{"compound": "InSnF5", "space_group": "Immm, orthorhombic", "system": "-1.5% (001) biaxial strain", "method": "DFT-PBEsol", "static dielectric constant": 10.0}
{"compound": "Y2In2GaN5", "space_group": "R-3m", "method": "DFT-PBEsol", "static dielectric constant": 45.9}